Calculated properties

[r2SCAN+rVV10] sulvanite-type NbCu3Te4: modulus of elasticity in shear = 25 GPa, elastic modulus (E) = 62 GPa
[r²SCAN] cubic Cs2Se (dicesium selenide) (Fm-3m, No. 225): modulus of elasticity in shear = 5 GPa, elastic modulus (E) = 13 GPa
[r2SCAN+U] orthorhombic VFeMnO5 (Cmc2_1, No. 36): modulus of elasticity in shear = 33 GPa, elastic modulus (E) = 89 GPa
[r²SCAN] trigonal Mn11V3Nb4 (P-3m1, No. 164): modulus of elasticity in shear = 88 GPa, elastic modulus (E) = 208 GPa
[r²SCAN] monoclinic Al2Co (C2/m, No. 12): modulus of elasticity in shear = 81 GPa, elastic modulus (E) = 204 GPa
[r²SCAN] ThFe2SiC (Cmcm): modulus of elasticity in shear = 90 GPa, elastic modulus (E) = 223 GPa
[r²SCAN] rhombohedral Pb2AgO4 (R-3m, No. 166): modulus of elasticity in shear = 31 GPa, elastic modulus (E) = 83 GPa
[r²SCAN] hexagonal Co3ScB2 (P6/mmm, No. 191): modulus of elasticity in shear = 144 GPa, elastic modulus (E) = 357 GPa